Simulation summary

| Crystal | System | Method | Remark | d_min(Mo_ads-Mo_surf) [Å] | Minimum adsorbate–surface C–Mo distance [Å] | Minimum adsorbate–surface O–Mo distance [Å] | Minimum adsorbate–surface N–Mo distance [Å] | Longest Mo-C bond length in the adsorbate [Å] | Maximum C–C bond distance in the adsorbate [Å] |
|---|---|---|---|---|---|---|---|---|---|
| MoCp(CO)2(NO) adsorbed on Mo(110) precovered with 4.6 NH per nm² | 1.75 nm² cell | rev-vdW-DF2 | an adsorbed state may be short-lived | 2.70 | 2.15 | 2.06 | 2.04 | 2.37 | 1.43 |